| compound | symmetry | functional | remark | energy of formation [eV per atom] |
|---|---|---|---|---|
| ordered Hf₀.₅Zr₀.₅SeTe | P2/m, #10 | LAK | doubtful: it includes the strain energy of another functional's geometry | -1.2 |
| Na4AuBr3 | Cmmm | GAM | - | -1.2 |